DFT results

rev-vdW-DF2 predicts that the reaction Ru(CH2CHCHCH2)(PhEt)* → Ru(CH2CHCHCH)(PhEt)* + H* on Ru(10-15) precovered with 5.9 CO per nm² (1.69 nm² cell, PhEt: ethylbenzene) (remark: this method missed its lab check on clean surfaces' barriers; an adsorbed state may be short-lived) has an activation barrier from the adsorbed reactant of 0.60 eV.